1. Sr3RhN3 in P6_3/m, No. 176: LDA density of states within about 0.4 eV of the Fermi level 0.634 states/eV per atom
2. Sc4Rh8Zn2InGe in C2/m, No. 12: LDA (remark: doubtful: it includes the strain energy of another functional's geometry) formation energy -0.86 eV per atom